Task: estimate the transition-state theory on optB88-vdW//r2SCAN+rVV10 result for bis(diethylamino)silane adsorbed on amorphous Si3N4 with 4.3 NH2 and 4.3 NH per nm² (2.33 nm² cell, gas at 10 Pa) (remark: not checked against measurements; one patch of a glass that a learned potential made; the slab has a lower form).
Answer: log10 of the equilibrium site occupancy (fraction of sites) by the intact molecule at 250 °C, neglecting reactions -4.9

Task: estimate the transition-state theory on rev-vdW-DF2//r2SCAN+rVV10 result for (1-ethyl-1,4-cyclohexadiene)(ethylbenzene)ruthenium adsorbed on a full inhibitor layer of butanal (bound by butanal → C4H7O* + ½ H2; 3.8 per nm²), less one molecule per cell, on bare Ru(0001) surface (at a gas pressure of 10 Pa, in a 1.57 nm² simulation cell) (remark: not checked against measurements; with estimated vibrations).
Answer: log10 of the equilibrium site occupancy (fraction of sites) by the intact molecule at 250 °C, neglecting reactions -8.6

Q: What does transition-state theory on r2SCAN+rVV10 give for MoO2Cl2 adsorbed on a full inhibitor layer of aniline (bound by aniline → C6H6N* + ½ H2; 2.6 per nm²) on bare Mo(110) surface (at a gas pressure of 10 Pa, in a 1.54 nm² simulation cell) (remark: not checked against measurements; the adsorbed precursor is ionized, so this holds only at about one per cell; with estimated vibrations)?
A: The log10 of the equilibrium site occupancy (fraction of sites) by the intact molecule at 400 °C, neglecting reactions is -4.7.

Q: What does transition-state theory on ωB97M-V//r2SCAN+rVV10 give for TaCl5 adsorbed on a full inhibitor layer of (dimethylamino)trimethylsilane (bound by SiMe3(NMe2) + H* → SiC3H9* + C2H7N; 2.8 per nm²) on amorphous SiO2 with 4.1 OH per nm² (1.45 nm² cell, gas at 10 Pa) (remark: not checked against measurements; one patch of a glass that a learned potential made; the slab has a lower form; with estimated vibrations)?
A: The log10 of the equilibrium site occupancy (fraction of sites) by the intact molecule at 400 °C, neglecting reactions is -9.1.

Task: estimate the transition-state theory on rev-vdW-DF2//r2SCAN+rVV10 result for RuO4 adsorbed on amorphous Al2O3 with 7.2 F per nm² (1.11 nm² cell, gas at 10 Pa) (remark: not checked against measurements; one patch of a glass that a learned potential made; the slab has a lower form).
Answer: log10 of the equilibrium site occupancy (fraction of sites) by the intact molecule at 250 °C, neglecting reactions -5.6

Q: What does transition-state theory on optB88-vdW//r2SCAN+rVV10 give for HfCl4 adsorbed on a full inhibitor layer of butylphosphonic acid (bound by BuPO3H2 → PC4H10O3* + ½ H2; 5.6 per nm²) on pristine (100) surface of TiN (at a gas pressure of 10 Pa, in a 1.78 nm² simulation cell) (remark: not checked against measurements; its electronic state is in doubt; with estimated vibrations)?
A: The log10 of the equilibrium site occupancy (fraction of sites) by the intact molecule at 250 °C, neglecting reactions is -9.3.

Task: estimate the transition-state theory on r2SCAN+rVV10 result for pyridine adsorbed on bare Cu(111) surface (at a gas pressure of 10 Pa, in a 0.88 nm² simulation cell).
Answer: log10 of the equilibrium site occupancy (fraction of sites) by the intact molecule at 250 °C, neglecting reactions -3.7

Q: What does transition-state theory on r2SCAN+rVV10 give for tricarbonyl(trimethylenemethane)ruthenium adsorbed on a full inhibitor layer of butanethiol (bound by BuSH + OH* → C4H9S* + H2O; 3.8 per nm²), less one molecule per cell, on model ruthenium native oxide, disordered RuO$_2$ on Ru(0001), OH density 3.8 per nm² (at a gas pressure of 10 Pa, in a 1.57 nm² simulation cell) (remark: not checked against measurements; its electronic state is in doubt; one patch of a glass that a learned potential made; the reference layer relaxed to a lower form; with estimated vibrations)?
A: The log10 of the equilibrium site occupancy (fraction of sites) by the intact molecule at 250 °C, neglecting reactions is -8.8.

Task: estimate the transition-state theory on HSE06-D3(BJ)//r2SCAN+rVV10 result for (cyclopentadienyl)tris(dimethylamido)hafnium adsorbed on a full inhibitor layer of ethanethiol (bound by EtSH + OH* → C2H5S* + H2O; 3.3 per nm²), less one molecule per cell, on amorphous HfO$_2$ with 6.7×10¹⁴ OH/cm² (at a gas pressure of 10 Pa, in a 1.19 nm² simulation cell) (remark: not checked against measurements; one patch of a glass that a learned potential made; with estimated vibrations).
Answer: log10 of the equilibrium site occupancy (fraction of sites) by the intact molecule at 250 °C, neglecting reactions -2.0

Q: What does transition-state theory on optB88-vdW//r2SCAN+rVV10 give for HfCl4 adsorbed on a full inhibitor layer of tris(dimethylamino)(methyl)silane (bound by SiMe(NMe2)3 → SiC5H15N2* + C2H6N*; 1.3 per nm²), less one molecule per cell, on bare W(110) surface (at a gas pressure of 10 Pa, in a 1.48 nm² simulation cell) (remark: not checked against measurements; with estimated vibrations)?
A: The log10 of the equilibrium site occupancy (fraction of sites) by the intact molecule at 250 °C, neglecting reactions is 0.0.

Q: What does transition-state theory on HSE06-D3(BJ)//r2SCAN+rVV10 give for H2O adsorbed on a full inhibitor layer of aniline (bound by aniline + OH* → C6H6N* + H2O; 3.6 per nm²) on wz-CoO(0001) with 5.7 bridging OH nm⁻², as a model of the native oxide on cobalt (at a gas pressure of 10 Pa, in a 1.40 nm² simulation cell) (remark: r2SCAN+rVV10 missed its lab check on layers' densities and losses; includes a rearrangement of the surface)?
A: The log10 of the equilibrium site occupancy (fraction of sites) by the intact molecule at 250 °C, neglecting reactions is -4.4.

Task: estimate the transition-state theory on rev-vdW-DF2//r2SCAN+rVV10 result for MoCl5 adsorbed on a full inhibitor layer of butylphosphonic acid (bound by BuPO3H2 + OH* → PC4H10O3* + H2O; 3.4 per nm²), less one molecule per cell, on amorphous TiO$_2$ with 4.1×10¹⁴ OH/cm² (at a gas pressure of 10 Pa, in a 1.46 nm² simulation cell) (remark: not checked against measurements; one patch of a glass that a learned potential made; the reference layer relaxed to a lower form; with estimated vibrations).
Answer: log10 of the equilibrium site occupancy (fraction of sites) by the intact molecule at 400 °C, neglecting reactions -7.1

Q: What does transition-state theory on optB88-vdW//r2SCAN+rVV10 give for Mo(CO)6 adsorbed on amorphous Si$_2$N$_2$O substrate exposing 1.7 NH$_2$, 3.4 OH and 3.4 NH sites per square nanometer (at a gas pressure of 10 Pa, in a 1.18 nm² simulation cell) (remark: not checked against measurements; one patch of a glass that a learned potential made; the slab has a lower form)?
A: The log10 of the equilibrium site occupancy (fraction of sites) by the intact molecule at 250 °C, neglecting reactions is -6.7.

Task: estimate the transition-state theory on ωB97M-V//r2SCAN+rVV10 result for MoO2Cl2 adsorbed on a full inhibitor layer of bis(dimethylamino)dimethylsilane (bound by SiMe2(NMe2)2 + 2 H* → SiC4H13N* + C2H7N; 2.0 per nm²), less one molecule per cell, on amorphous WO3 with 4.1 OH per nm² (a model of tungsten's native oxide) (1.46 nm² cell, gas at 10 Pa) (remark: not checked against measurements; one patch of a glass that a learned potential made; with estimated vibrations).
Answer: log10 of the equilibrium site occupancy (fraction of sites) by the intact molecule at 400 °C, neglecting reactions -5.0

Task: estimate the transition-state theory on r2SCAN+rVV10 result for acetylacetone (enol) adsorbed on Cu2O(100) with 5.6 bridging OH per nm² (a model of copper's native oxide) (1.43 nm² cell, gas at 10 Pa) (remark: not checked against measurements).
Answer: log10 of the equilibrium site occupancy (fraction of sites) by the intact molecule at 250 °C, neglecting reactions -5.7

Q: What does transition-state theory on optB88-vdW//r2SCAN+rVV10 give for tetrakis(dimethylamido)hafnium adsorbed on a full inhibitor layer of butanal (bound by butanal + H* → C4H9O*; 3.0 per nm²) on hydroxylated ZrO$_2$(-111) in the monoclinic phase, with 4.5 bridging OH/nm² (at a gas pressure of 10 Pa, in a 1.33 nm² simulation cell) (remark: not checked against measurements; with estimated vibrations)?
A: The log10 of the equilibrium site occupancy (fraction of sites) by the intact molecule at 250 °C, neglecting reactions is -6.1.